crystal	space group	system	functional	remark	result
rhombohedral Cr₂BaTlRbO₈	R3m, rhombohedral	-	r²SCAN	-	r2SCAN electronic dielectric constant 3.71
orthorhombic ZnPtC₄N₄	Cccm, orthorhombic	-	r²SCAN	-	computed bandgap energy 2.9 eV
Nb2CH	P3m1	-	r²SCAN	-	ΔHf -0.6 eV per atom
tetragonal SnMnCs₂Cl₆	P4/mbm, tetragonal	-	r2SCAN+rVV10	-	max. atomic moment 4.39 μB; saturation magnetic polarisation Js 0.00 T; energy of the lowest non-ferromagnetic order relative to the ferromagnetic state -34 meV per magnetic atom
ThNBr	P4/nmm	-	r2SCAN+rVV10	-	ρ_calc 8.52 g/cc; ΔE vs. competing phases -339 meV atom⁻¹; cohesive energy Ec 6.48 eV per atom
orthorhombic Bi₂S₂IBr	Pmc2₁, orthorhombic	-	rev-vdW-DF2	-	ρ_calc 6.54 g/cc; ΔE vs. competing phases 1 meV atom⁻¹
MgNiGe	Pnma	-	r²SCAN	-	ΔHf -0.4 eV per atom
tetragonal Li₄NH	I4₁/a, tetragonal	-	HSE06	-	computed bandgap energy 3.0 eV
MoB2O6	Cm	-	r2SCAN+rVV10	-	total magnetic moment per atom 0.0 μ_B/atom
orthorhombic AuLaO₃	Pnma, orthorhombic	temperature: 300	r²SCAN	-	Γ_4ph/Γ_total of heat-carrying phonons at 300 K (r2SCAN, BTE) 8 %; phonon MFP at 50% of cumulative κL at 300 K from the Boltzmann transport equation with r2SCAN 13.0 nm
trigonal K₂GeF₆	-	-	HSE06	-	computed bandgap energy 8.7 eV
ScBe2Ge2	P-3m1	-	r²SCAN	-	cell volume per atom 16 Å³ per atom
SrMg2Cd	Cmcm	-	r²SCAN	-	cell volume per atom 29 Å³ per atom
tetragonal NH₄Cl₃	P4/nmm, tetragonal	-	optB86b-vdW	-	ΔHf -0.5 eV per atom
monoclinic Ni₂NbScP₂	P2₁/m, monoclinic	-	r²SCAN	-	ρ_calc 6.60 g/cc; ΔE vs. competing phases 16 meV atom⁻¹; cohesive energy Ec 5.50 eV per atom; electronic DOS g(EF) 0.24 per eV per atom
rhombohedral PbRbBr₃	R3̄, rhombohedral	-	r2SCAN+rVV10	-	pressure dependence of the mean index of refraction d⟨n⟩/dP 52.92 10⁻³ per GPa; highest AO figure of merit for longitudinal acoustic waves 117.1 10⁻¹⁵ s³/kg; max. Brillouin FOM (n⁷p²/ρv) 822.8 10⁻⁹ m² s/kg
YbGaAl	P63mc	-	BEEF-vdW	-	ρ_calc 7.04 g/cc; electronic DOS g(EF) 0.43 per eV per atom
tetragonal TiZr₃O₈	I4̄2m, tetragonal	-	r²SCAN	-	high-frequency dielectric constant 5.26; minimum optical phonon frequency at q = 0 103 1/cm; frequency of the highest optical mode at the Γ point (LO–TO splitting included) 798 1/cm
orthorhombic V₆Si₅	Ibam, orthorhombic	wavelength: 633, thickness: 10	r²SCAN	-	lowest plasma energy ħω_p over all polarisations 1.73 eV; intermediate-to-maximum principal plasma frequency ratio 0.97; R at 633 nm 53 %; plasmonic quality factor −ε1/ε2 at 633 nm 0.00; L* 77; color coordinate a* -1
cubic HfP	Fm3̄m, cubic	-	r²SCAN	-	total magnetic moment per atom 0.0 μ_B/atom
Th2Zn	I4/mcm	-	LDA	-	total magnetic moment per atom 0.0 μ_B/atom
MgMnBr6	R-3	-	HSE06	-	computed Eg (direct) 0.97 eV
ScAlO3	R3c	-	r2SCAN, of the electrons alone, at long wavelengths	-	real part of the refractive index 1.976; double refraction 0.058
cubic SnNi₄Hf	F4̄3m, cubic	-	r²SCAN	the magnetic order is undecided	total magnetic moment per atom 0.1 μ_B/atom